DFT results

At the r2SCAN+rVV10 level, the YCuS2(100)/MgH2(110) interface shows a work of separation of 1.03 J/m², a shortest distance across of 2.29 Å and an interface dipole of 0.373 eV.
At the r2SCAN+rVV10 level, the rhombohedral CuAlO2(01-12)/Ba2ZrO4(001) interface shows a work of separation of 0.977 J/m², a shortest distance across of 1.91 Å and an interface dipole of 2.50 eV.
At the r2SCAN+rVV10 level, the TiAl3(001)/Ni(100) interface shows a work of separation of 4.91 J/m², a shortest distance across of 2.32 Å and a contact potential of -0.769 eV.
According to r2SCAN+rVV10, the MgSe(100)/InP(110) interface, coincidence cell 2 has a work of separation of 0.357 J/m², a shortest distance across of 2.64 Å and an interface dipole of -0.810 eV.
At the r2SCAN+rVV10 level, the NbFeSb(110)/cubic HfO2(110) interface, coincidence cell 2 shows a work of separation of 1.93 J/m², a shortest distance across of 1.90 Å and an interface dipole of 1.25 eV.
At the r2SCAN+rVV10 level, the Cu2ZnSnS4(001)/La3TaO7(100) interface shows a work of separation of 1.75 J/m², a shortest distance across of 2.02 Å and an interface dipole of 2.97 eV.
At the r2SCAN+rVV10 level, the LaAsTe(001)/GaAs(100) interface shows a work of separation of 0.890 J/m², a shortest distance across of 2.69 Å and an interface dipole of -0.594 eV.
According to r2SCAN+rVV10, the Zr3Al3C5(0001)/Pt3Ge(101) interface has a work of separation of 4.05 J/m², a shortest distance across of 2.43 Å and a contact potential of -1.67 eV.